Computed values

When O7 Si2 Ti2 (space group C2/m) is calculated with r2SCAN+U, the electron effective mass along the b axis is 8.9 m0, the effective electron mass at 5° to the c direction is 9.8 m0 and the effective electron mass at 5° to the a* axis is 13 m0.
When K3LaSb2O6 (space group P-3m1) is calculated with r2SCAN, the ab-plane effective electron mass is 0.82 m0 and the conduction-band effective mass along c is 1.9 m0.